First-principles data

We ran PBEsol on orthorhombic MgSiN2 (Pna21) and found that its frequency of the lowest Γ-point optical mode (negative values denote imaginary frequencies) is 212.1 cm⁻¹.
We ran LDA on ScGaLa₂O₆ (R3̄, No. 148) and found that its CBM effective mass is 2.12 m0.
When NaF (Fm-3m) is measured, the band gap is 11.0 eV. We ran PBE0@PBE on rock-salt NaF (Fm3̄m, No. 225) and found that its theoretical E_g (direct) is 9.269 eV.
When Ir₃Ti₃GeSi₂ (P6̄2m, No. 189) (cell parameters taken from Ti₃Co₃GeSi₂) is calculated with AM05, the theoretical bandgap energy is 0.00 eV.